First-principles data

Al2CoFe (P4/mmm, No. 123)
functional: r²SCAN
net spin moment: 0.00 Bohr magnetons per atom

La4ZrZn5 (P4/mmm)
functional: r²SCAN
net spin moment: 0.00 Bohr magnetons per atom